Computed values

1. zinc-blende GaP (space group F-43m), Si on Ga's site next to Te on P's site, charge +1, spin 1/2, about C3v symmetry, nucleus: P with 4 Ga at 2.36 to 2.37 Å, 5.88 Å from the atom with the most spin, mean of 6 alike: HSE06 (remark: this charge is never the stable one; rough, as it's sensitive to the k-mesh; the isotropic part lacks core polarization) principal ³¹P hyperfine value (smallest in size) 14.9 MHz, principal ³¹P hyperfine value (middle in size) 15.4 MHz, principal ³¹P hyperfine value (largest in size) 18.1 MHz